Computed values

| Compound | Space group | Functional | Mixing energy relative to Sr4Zn3F14 and Ba4Zn3F14 in the P-62m structure [meV atom⁻¹] |
|---|---|---|---|
| Ba3SrZn3F14 | P31m | DFT (r2SCAN) | -9.341 |